RhPd (P4/mmm), on the lattice of RhNi by r²SCAN => calculated band gap 0.00 eV
TaNbBi2 (Pmm2) by N12 (remark: without LO-TO splitting) => top optical phonon 222 cm⁻¹
InAl$_{2}$SbAs$_{2}$ (#156) by GGA-PBEsol => energy of formation -0.22 eV per atom
K$_{2}$CaCdSb$_{2}$ (#115), +2.4% [100] uniaxial strain, lateral dimensions fixed by HLE17 => calculated band gap 1.11 eV
Ge$_{2}$SiC (#115), 3 GPa by GGA-PBEsol => density of states within about 0.2 eV of the Fermi level 0.065 states/eV per atom
VHfCN (P4/nmm) by GGA-PBEsol => density of states within about 0.2 eV of the Fermi level 0.437 states/eV per atom, shear modulus (Hill average) 170.9 GPa, Young's modulus (Hill average) 423.5 GPa, elastic constant C11 558.4 GPa, elastic constant C12 210.8 GPa, elastic constant C13 131.6 GPa
K$_{3}$AuC$_{4}$N$_{4}$ (#161) by r2SCAN+D3(BJ)-ATM => static permittivity 5.9
In3AlSbP3 (Pmm2) by HSE06 => calculated smallest direct gap 1.196 eV
Ga3AlN2Sb2 (R3m) by r²SCAN => volume 19.2 Å³ per atom
chalcopyrite CdSiP$_{2}$, -0.5% isotropic strain within the (001) plane by LAK => calculated smallest direct gap 1.992 eV [experiment: unstrained CdSiP2 (chalcopyrite, I-42d): smallest direct gap 2.71 eV (90 K, thermoreflectance)]
ZnRuAs (#189) by TM => volume 14.6 Å³ per atom
Pt$_{5}$Ni (#123) by EAM (force field) (remark: without LO-TO splitting) => top optical phonon 228 cm⁻¹
CoLi$_{7}$ (#139) by optB86b-vdW => net moment 0.16 μB per atom
stannite Ag$_{2}$CdSnS$_{4}$ by TM => calculated band gap 0.41 eV
BaB$_{2}$PbO$_{6}$ (#148), +3% (10-10) biaxial strain, out-of-plane dimension fixed by GGA-PBEsol => energy relative to the unstrained cell 14.43 meV/atom, mean in-plane stress, positive in tension 5.227 GPa
InAl$_{4}$N$_{2}$As$_{3}$ (#119), at the lattice parameters of GaAl$_{4}$N$_{2}$As$_{3}$ by GGA-PBEsol => lowest optical phonon at the zone centre (negative if imaginary) 32.34 cm⁻¹
SnSi2 (I41/amd), -1.5% biaxial strain in the (001) plane by AM05 (remark: doubtful: the gap is so narrow that the bands may be crossed or inverted) => calculated band gap 0.09 eV
Nd$_{2}$PtPdP$_{2}$ (#187), at the lattice parameters of La$_{2}$PtPdP$_{2}$ by HSE12s => density of states within about 0.2 eV of the Fermi level 0.244 states/eV per atom, spin polarisation near the Fermi level 43.78 %, largest spin moment on one atom 3.057 μB
NaAsS$_{2}$ (#6) by GGA-PBEsol => mean distance from the As site to its 3 nearest neighbours 2.343 Å
Ga$_{7}$AlAs$_{7}$P (#160) by PET-MAD-S 1.6+D3(BJ) (machine-learned potential) => energy of formation -0.47 eV per atom
In3AlAs2Sb2 (P3m1) by PET-OMat-S (machine-learned potential) => energy of formation -0.16 eV per atom
Ca10CuAg (I4/mmm), +2.4% biaxial strain in the (110) plane by PET-OMat-S (machine-learned potential) => energy relative to the unstrained cell 5.310 meV/atom, mean in-plane stress, positive in tension 0.974 GPa
VSe$_{2}$ (#166), at the lattice parameters of TaSe$_{2}$ by rVV10 => net moment 0.34 μB per atom
HfZrPtSe6 (P3m1), +1% biaxial strain in the (0001) plane by sX-LDA (remark: doubtful: the gap is so narrow that the bands may be crossed or inverted) => calculated band gap 0.12 eV